Simulation summary

With HSE06 hybrid DFT, we obtain for rhombohedral MgCdZn2O4 (space group No. 160) a calculated widest gap in the density of states around E_F of 1.955 eV and a calculated energy separation between the highest filled and lowest empty states of 1.955 eV. With HSE06 hybrid DFT, we obtain for a neutral ruthenium-site vacancy (VRu) in hexagonal LaRu2Ga3 (space group No. 191) (supercell of 36 atoms) a DOS near E_F (about ±0.4 eV) of 0.576 states/eV per atom.